Computed values

According to PBEsol ΔSCF on r²SCAN+rVV10 geometries, an N atom (in C3H10AlN; bonded to 3 C and Al) of reacted AlH3(NMe3) (split into C3H11AlN (on Ni and Si) and H (on Si)) on bare (010) surface of NiSi (space group Pnma, b < a and b < c) (coverage 0.89 per nm²) (remark: its lab check passed, but had no case like this; the thin slab distorts; the surface is metastable, as it has a lower form; other products may be lower; the hole is probably overscreened in this small cell) has a N 1s BE (vs. EF, one-point calibration to experiment) of 401.48 eV.
At the HSE level, a single H2O inserted into amorphous In-Ga-Zn oxide (3:2:1 cation ratio) as an intact molecule or an OH pair (at a site beside a void where it rests at charge 0 as two hydroxyls, with O bonded to Ga at 1.92 Å, In at 2.19 Å, In at 2.40 Å, and O bonded to In at 2.07 Å, In at 2.13 Å) (remark: a learned potential made the glass; not checked against measurements, and a related check on crystals missed; one site in one model) shows a reaction energy for dissociation of the molecule into two hydroxyls of -0.55 eV.
At the LAK on r²SCAN geometries level, an O atom (bonded to 3 Ga; 3.99 Å from the defect) at an O vacancy holding one H (charge +1; as H on metal; the missing O was bonded to 3 Ga; nearest metals Ga at 1.8 Å, Ga at 1.8 Å, Ga at 2.6 Å, Ga at 3.1 Å and Ga at 3.4 Å) in amorphous Ga2O3 (remark: such values missed their lab check; a learned potential made the glass) shows a ¹⁷O quadrupolar coupling constant C_Q of 5.65 MHz.
At the RPBE level, hcp Ru (10-11)[1-210] symmetric tilt grain boundary containing In (one solute atom per 0.66 nm²) (remark: the same calculation in r2SCAN missed its lab check) shows a min E_seg vs. substitutional solute in bulk Ru (E_seg < 0: segregation favored) of -0.34 eV.
According to HSE, As substituting for Te in free-standing monolayer 2H-MoTe2 (remark: a lower bound, as the guest's own compounds aren't counted; not checked against measurements) has a neutral defect formation energy under Mo-rich conditions, with μ_As referenced to solid As of 0.48 eV and a neutral defect formation energy under Te-rich conditions, with μ_As referenced to solid As of 0.98 eV.
At the HISS level, a Fe substitutional on Si (FeSi) in α-quartz SiO2 (net spin 4 μB at charge 0 and 5 μB at charge -1, in a metastable form at charge -1) (remark: such values missed their lab check) shows a classical (Franck-Condon) emission energy for radiative electron capture at charge 0 of 4.87 eV, a vertical excitation energy from the defect level to the CBM, initial charge state -1 of 7.66 eV, a photon energy of vertical emission on hole capture at charge -1, if radiative of 1.31 eV and a vertical valence-band-to-defect transition energy, initial charge 0 of 4.10 eV.
At the r²SCAN on HSE06 geometries level, a Ge substitutional on N (GeN) in beta-Si3N4 (charge -2, spin 1/2, on the N site with 3 Si at a mean 1.74 Å, about Cs symmetry, nucleus: N with 3 Si at 1.71 to 1.74 Å, 4.5 Å from the atom with the most spin, mean of 2 alike) (remark: this charge is never the stable one) shows an e²Qq/h (¹⁴N) of -2.02 MHz and a spin-up minus spin-down electron count in the atom's Voronoi cell of 0.008 electrons.
According to LAK with a full core hole on r²SCAN geometries, a random O atom in a-InGaZnO (In:Ga:Zn = 10:1:1) (defect-free) (remark: such values missed their lab check; a learned potential made the glass) has a 1-sigma spread of the intensity-weighted mean energy of the O K-edge absorption over 32 sites of 0.28 eV, an E_centroid (O K-edge XAS, 528–548 eV, 1 eV broadening, calibrated to expt. ZnO peak, avg. of the 3 sites bonded to 2 In + 1 Ga) of 538.26 eV, an O K-edge XAS centroid (528–548 eV, 1 eV broadening, calibrated to the measured ZnO peak, averaged over the 9 O sites bonded to 3 In) of 538.17 eV, an E_centroid (O K-edge XAS, 528–548 eV, 1 eV broadening, calibrated to expt. ZnO peak, avg. of the 5 sites bonded to 3 In + 1 Ga) of 538.48 eV, an E_centroid (O K-edge XAS, 528–548 eV, 1 eV broadening, calibrated to expt. ZnO peak, avg. of the 4 sites bonded to 3 In + 1 Zn) of 538.21 eV and an O K-edge XAS centroid (528–548 eV, 1 eV broadening, calibrated to the measured ZnO peak, averaged over the 8 O sites bonded to 4 In) of 538.26 eV.
According to ωB97M-V//r²SCAN+rVV10, the reaction Hf(hfac)2* + 2 Cl* → Hf vacancy + HfCl2(hfac)2(g) at a top Hf atom (originally bonded to 4 O and 3 Cl) on chlorine-terminated m-HfO2(-111) with a Cl surface density of 9.2 nm⁻² (1.31 nm² cell) (remark: not checked against measurements; includes the strain of a crowded layer; may include a rearrangement of the surface) has an energy cost of releasing the etch product from the surface into the gas phase of 2.24 eV.
At the HSE level, interstitial O in amorphous In-Ga-Zn oxide (In:Ga:Zn = 1:2:1) (at a site where it rests at charge 0 as a peroxide ion, with O bonded to Zn at 2.03 Å, In at 2.17 Å, and O bonded to In at 2.18 Å, In at 2.25 Å, In at 2.52 Å) (remark: a learned potential made the glass; not checked against measurements, and a related check on crystals missed; the RPA puts such levels lower in energy; one site in one model) shows a (0/2-) thermodynamic transition level below the conduction band edge of 1.43 eV.
At the PBE0-D3(BJ) level, gaseous Ni(dmap)2 (dmap: 1-dimethylamino-2-propoxide) (remark: a ground state's spin is unsure) shows a r(Ni–N) between the central atom and the ligand of 1.952 Å, a r(Ni–O) between the central atom and the ligand of 1.834 Å, an IAO charge on the central Ni of 0.96 e and a Bader atomic charge at the Ni centre of 1.00 e.
At the HSE06 (partly with r²SCAN force constants) + T-matrix and Boltzmann transport level, an Y substitutional on Mg (YMg) in periclase (MgO) (charge +1, no free-carrier scattering, 1e20 defects/cm³) (remark: the same calculation in r2SCAN missed its lab check on dopants that give free carriers; the defect's scattering is probably a little low) shows an average defect scattering rate of 2 THz phonons from the force-constant difference alone of 0.059 ns⁻¹, an average defect scattering rate of 3 THz phonons from the force-constant difference alone of 0.54 ns⁻¹, an average defect scattering rate of 4 THz phonons from the force-constant difference alone of 2.4 ns⁻¹, an average defect scattering rate of 6 THz phonons from the force-constant difference alone of 16 ns⁻¹, an average defect scattering rate of 8 THz phonons from the force-constant difference alone of 83 ns⁻¹ and an average defect scattering rate of 12 THz phonons from the force-constant difference alone of 180 ns⁻¹.
According to RPBE//r²SCAN+rVV10, the etch step (*Cl)2(*N)GaCl → the surface without it + GaCl3(g) (GaCl3 leaving; once the site has reacted with 3 Cl2) on adsorbate-free GaN(10-10) (0.99 nm² cell) (remark: not checked against measurements) has a ΔEr (final state: separated products) of 0.37 eV and a desorption energy of the gas-phase product of 1.40 eV.
According to GGA-PBEsol, the hcp Ru(0001) / bcc Mo(110) junction (listed from the bottom up, matched at 15:14 surface cells, strained by up to 1.4%, each crystal's close-packed rows turned from the last one's by 11°) (remark: the same calculation in r2SCAN missed its lab check; an idealized interface) has a work of adhesion between lower Ru and upper Mo of 5.27 J/m².
At the transition-state theory on rev-vdW-DF2//r²SCAN+rVV10 (no better than guessing on published processes) level, the initial uptake of HfCl4 after the inhibitor isopropanol (100 Pa; a full layer wherever it stays) on bare W(110) versus amorphous Si3N4 with 4.3 NH2 and 4.3 NH per nm² (precursor at 10 Pa) (remark: this method missed its lab check on sticking probabilities; first steps on ideal surfaces, not a film's selectivity; one patch of a glass that a learned potential made; the slab has a lower form; this approach missed its lab check on selectivity; uptake on Si3N4 is rough; uptake on W(110) is rough) shows a log10 of the uptake rate ratio of W(110) to Si3N4 at 150 °C of -14.6 and a log10 of the uptake rate ratio of W(110) to Si3N4 at 250 °C of -12.7.
At the rev-vdW-DF2 level, SiCH2CHCH2 adsorbed on Si-terminated MnP-type RhSi(011) (axes b < a < c) shows a q_Bader(ads) of -0.01 e, a work-function difference between the surface with and without the adsorbate, one adsorbate per 1.58 nm² of -0.47 eV and a harmonic ν_max of the adsorbate of 3083 cm-1.
At the HSE level, a complex of a F substitutional on C and a vacant Si site (FC–VSi) in 4H-SiC (on the hexagonal site of Si and the quasi-cubic site of C, net spin 2 μB at charge +1 and 1 μB at charge 0, in a metastable form at charge 0) (remark: such values missed their lab check) shows a Franck–Condon relaxation energy in charge state +1 after a vertical transition from charge state 0 of 0.35 eV, a S (q = +1, from the q = 0 geometry) of 5.6, an effective phonon energy at charge +1, +1/0 configuration coordinate of 53 meV, a Franck–Condon relaxation energy in charge state 0 after a vertical transition from charge state +1 of 0.36 eV, a S (q = 0, from the q = +1 geometry) of 5.3 and an effective phonon energy at charge 0, +1/0 configuration coordinate of 60 meV.
According to r²SCAN-D4/SMD//B3LYP-D4 with no outer waters, the aqueous equilibrium [WO4]²⁻ + C2H5NO2 ⇌ [WO3(C2H4NO2)(OH)]²⁻ (ligand, in any protonation state: glycinate) (remark: not checked against measurements, and ωB97M-V/SMD's mean absolute error on binding constants is 8.1 log units) has a log10(Keq) at T = 25 °C of -1.1.
At the ωB97M-V//PBE0-D3(BJ) level, the gas-phase reaction SiH2(NEt2)2 + H2O → SiH2(NEt2)(OH) + HNEt2 (remark: not checked against measurements; the barrier from the reactants' complex may be much higher) shows a single-step enthalpy barrier at 298 K from separated reactants of 60.1 kJ/mol, a ΔG‡ (298 K, 1 bar), one step, relative to separated reactants of 113 kJ/mol, a ΔG‡ (500 K, 1 bar), one step, relative to separated reactants of 147 kJ/mol and a ΔG‡ (700 K, 1 bar), one step, relative to separated reactants of 181 kJ/mol.
According to RPBE//rev-vdW-DF2, SiH4 adsorbed on Mo(110) precovered with 8.9 Cl per nm² (1.12 nm² cell) (remark: a rough estimate, and no saddle) has an E_barrier for adlayer penetration, from the gas phase of 1.87 eV.
At the RPBE//rev-vdW-DF2 level, Ti(N(CH3)2)2(HCl)(NH) adsorbed on N/Ti-terminated TiN(100) (remark: the same calculation in rev-vdW-DF2 missed its lab check) shows an E_form (ref. Ti(s), CH4(g), NH3(g), HCl(g), H2(g)) of 3.44 eV.
According to r²SCAN-D4//ωB97X-D3(BJ), cleavage of the CoI2–I bond in gas-phase CoI3 (remark: not checked against measurements) has a bond strength (BDE, 0 K) of 1.58 eV.
According to rev-vdW-DF2, the elementary step CH3C* + O* → CH2C* + OH* on Rh(111) (remark: not checked against measurements) has a reaction energy relative to isolated adsorbed species, without coadsorbate interactions of 0.52 eV.
According to r²SCAN, the Σ33 (225)[1-10] STGB in FCC Au (remark: not checked against measurements; a lower structure may exist; may depend on the cell's size) has a reversible work of separation into plain, relaxed crystal faces of 1.83 J/m².